gas-phase ion-pair formation e⁻ + MoCl5(OMe2) → MoCl5⁻ + Me2O⁺ + e⁻ by r²SCAN-D4//ωB97X-D3(BJ) (remark: not checked against measurements) -> thermochemical threshold energy at 0 K 6.22 eV
dissociative attachment process e + SiCl(NH3) → Cl⁻ + Si(NH3) in the gas phase by CCSD(T)//ωB97X-D3(BJ) (remark: not checked against measurements) -> thermochemical threshold energy at 0 K 0.70 eV
AlI adsorbed on Al-terminated γ-TiAl(110) by detailed balance with unit sticking on optB88-vdW//rev-vdW-DF2 (remark: the same calculation in rev-vdW-DF2 missed its lab check on binding energies) -> log10 of the desorption rate constant in s⁻¹ (200 °C) -8.6, log10 of the desorption rate constant in s⁻¹ (300 °C) -4.3, log10 of the desorption rate constant in s⁻¹ (400 °C) -1.3
amorphous multicomponent oxide with In, Ga and Zn cations in a mole ratio of 1:1:2, O atom (neighbours Ga at 1.89 Å (which has 5 O), Zn at 1.97 Å (4 O), Zn at 2.08 Å (5 O), In at 2.18 Å (5 O)), quenched sample no. 4, free of defects by DFT-r2SCAN (remark: not checked against measurements; a learned potential made the glass) -> initial-state O 1s binding-energy shift (relative to its element's mean in the defect-free film) -0.51 eV
reaction ScCp2Cl(g) + 12 Al(CH3)2Cl(g) → Al3Sc(s) + 2 AlCp(g) + 6 Al(CH3)Cl2(g) + AlCl(g) + 18 CH3(g) by optB88-vdW//rev-vdW-DF2 (remark: this method missed its lab check, putting depositions too far uphill) -> electronic reaction energy 37.55 eV, reaction free energy with each gas at 1 bar (200 °C) 27.25 eV, reaction free energy with each gas at 1 bar (300 °C) 25.46 eV, reaction free energy with each gas at 1 bar (400 °C) 23.68 eV
free pair of neutral fluorine and thallium atoms, zero of energy at infinitely separated atoms, lowest electronic state obtained by scalar-relativistic ωB97M-V (remark: not checked against measurements; lacks spin-orbit coupling, which matters here) -> interaction energy (0.9 Å apart) 137.2 eV, interaction energy (1 Å apart) 86.33 eV, interaction energy (1.1 Å apart) 53.61 eV, interaction energy (1.2 Å apart) 31.71 eV, interaction energy (1.3 Å apart) 17.47 eV, interaction energy (1.4 Å apart) 8.419 eV
low-k organosilicate glass (SiCOH) with a 2:3 CH3:Si ratio (Si27C18O45H54 supercell), reaction Si-O + CH3OH → Si-OCH3 + H-O of one molecule with one Si-O bond, one site chosen for a low-lying TS, d(Si–O) = 1.63 Å, ∠Si–O–Si = 134°, 4 O on the attacked Si, 2 Si on the leaving O by r²SCAN+rVV10 (remark: this method missed its lab check on reaction energies; the glass is a bond-switching model) -> free energy of reaction (each gas at 1 bar, 25 °C) 0.06 eV, free energy of reaction (each gas at 1 bar, 400 °C) 0.67 eV, free energy of reaction (each gas at 1 bar, 900 °C) 1.44 eV
Ti(OMe)4 adsorbed on bare cubic TaN(100), distorted, adsorbed as the whole molecule, 0.65 per square nanometre by vdW-DF2 (remark: the thin slab distorts; the surface is metastable, as it has a lower form) -> shortest bond from adsorbate Ti to surface N 2.00 Å